DFT results

We ran PBEsol on Zn2Y2Cu2As3P in Cm (-2% biaxial strain in the (001) plane) (remark: without LO-TO splitting) and found that its highest-frequency Γ mode without LO–TO splitting is 298 cm^-1.
When Ga₂AsSb in No. 156 (at p = 6 GPa) is calculated with GAM (remark: without LO-TO splitting), the highest-frequency Γ mode without LO–TO splitting is 259 cm^-1.
When KRbCl₂ in No. 166 is calculated with PBEsol (remark: without LO-TO splitting), the highest-frequency Γ mode without LO–TO splitting is 145 cm^-1.
When TaPtAl in F-43m is calculated with PBEsol (remark: without LO-TO splitting), the highest-frequency Γ mode without LO–TO splitting is 292 cm^-1.
We ran PET-OMat-S (machine-learned potential) on AlIn₄PAs₄ in No. 160 ([112̄0] axis strained uniaxially by -2%) (remark: without LO-TO splitting) and found that its highest-frequency Γ mode without LO–TO splitting is 343 cm^-1.
We ran HSE06+D3(BJ) on Sn₃S₂Se₄ in No. 156 ([0001] axis strained uniaxially by +1%) (remark: without LO-TO splitting) and found that its highest-frequency Γ mode without LO–TO splitting is 339 cm^-1.
When tristrontium dibismuthide (Sr₃Bi₂) in No. 164 is calculated with SevenNet-0 (machine-learned potential) (remark: without LO-TO splitting), the highest-frequency Γ mode without LO–TO splitting is 84 cm^-1.
We ran PET-OMat-S (machine-learned potential) on zirconium disilicide (ZrSi₂) in No. 63 ([100] axis strained uniaxially by +1.5%) (remark: without LO-TO splitting) and found that its highest-frequency Γ mode without LO–TO splitting is 416 cm^-1.
When ZnY₃ in No. 123 is calculated with PET-OMat-S (machine-learned potential) (remark: without LO-TO splitting), the highest-frequency Γ mode without LO–TO splitting is 137 cm^-1.
We ran r2SCAN on Al₃GaN₃As in No. 156 (ε_biax = -2.4% in the (0001) plane) (remark: doubtful: the k-mesh, or the interpolation on it, may be too coarse; without LO-TO splitting) and found that its highest-frequency Γ mode without LO–TO splitting is 730 cm^-1.
When Al₄NiLaGe₂ in No. 166 (ε_biax = -1% in the (0001) plane) is calculated with PBEsol (remark: without LO-TO splitting), the highest-frequency Γ mode without LO–TO splitting is 328 cm^-1.
When Na3BiS4 in I-42m is calculated with r2SCAN (remark: without LO-TO splitting), the highest-frequency Γ mode without LO–TO splitting is 326 cm^-1.
When Pb2CaMoO6 in C2/m is calculated with HISS (remark: without LO-TO splitting), the highest-frequency Γ mode without LO–TO splitting is 832 cm^-1.
We ran MACE-MPA-0 (machine-learned potential) on CuCeOS in No. 129 (remark: without LO-TO splitting) and found that its highest-frequency Γ mode without LO–TO splitting is 381 cm^-1.
When RbNaZnS2 in C2/c (on the lattice of CsNaZnS2) is calculated with r2SCAN (remark: without LO-TO splitting), the highest-frequency Γ mode without LO–TO splitting is 316 cm^-1.
When Si₃Ge₂Sn in No. 44 is calculated with LDA (remark: without LO-TO splitting), the highest-frequency Γ mode without LO–TO splitting is 464 cm^-1.
We ran r2SCAN on Rb3SbTe3 in R3m (remark: without LO-TO splitting) and found that its highest-frequency Γ mode without LO–TO splitting is 169 cm^-1.
We ran r2SCAN on WMnFeAl in F-43m (+2% biaxial strain in the (001) plane, other dimensions held) (remark: without LO-TO splitting) and found that its highest-frequency Γ mode without LO–TO splitting is 349 cm^-1.
When Ti₄Ag in No. 139 ([100], [001] shear strain component = +3%) is calculated with PET-OMat-S (machine-learned potential) (remark: without LO-TO splitting), the highest-frequency Γ mode without LO–TO splitting is 251 cm^-1.
When NbTaN₂ in No. 189 is calculated with PET-OMAD-S (machine-learned potential) (remark: without LO-TO splitting), the highest-frequency Γ mode without LO–TO splitting is 594 cm^-1.
We ran PBEsol on PbZrO₄ in No. 65 (remark: without LO-TO splitting) and found that its highest-frequency Γ mode without LO–TO splitting is 691 cm^-1.
When VWNbC₃ in No. 8 is calculated with PBEsol (remark: without LO-TO splitting), the highest-frequency Γ mode without LO–TO splitting is 717 cm^-1.
When LaCa₂O₂ in No. 166 is calculated with rVV10 (remark: without LO-TO splitting), the highest-frequency Γ mode without LO–TO splitting is 317 cm^-1.
When PdFe₄Ta in No. 216 is calculated with r2SCAN (remark: without LO-TO splitting), the highest-frequency Γ mode without LO–TO splitting is 430 cm^-1.